Calculated properties

We ran HSE06 on FeSbTe in P2/m and found that its theoretical bandgap energy is 0.0 eV.
When V2IrAl in F-43m is calculated with HSE06, the theoretical bandgap energy is 0.0 eV.
When TlCdSbCl6 in P312 is calculated with HSE06, the theoretical bandgap energy is 3.8 eV.
When MgCoGe2O6 in P-1 is calculated with HSE06, the theoretical bandgap energy is 3.3 eV.
When the strontium platinum oxide SrPtO3 in P63mc is calculated with HSE06, the theoretical bandgap energy is 3.7 eV.
We ran HSE06 on Sc2Ti2O5Se2 in I4/mmm and found that its theoretical bandgap energy is 1.3 eV.
When Cu3MoO5(SO4) in Pnma is calculated with r2SCAN, the theoretical bandgap energy is 1.1 eV.
When BaZnF4 (barium zinc fluoride) in Cmc21 is calculated with HSE06, the theoretical bandgap energy is 7.1 eV.
We ran HSE06 on NH4PO2F2 in Pnma and found that its theoretical bandgap energy is 7.4 eV.
We ran HSE06 on beta-calcium formate and found that its theoretical bandgap energy is 6.5 eV.
We ran HSE06 on ReSe2Cl12 in Fdd2 and found that its theoretical bandgap energy is 2.6 eV.
We ran HSE06 on Pu2O2Te in I4/mmm and found that its theoretical bandgap energy is 1.6 eV.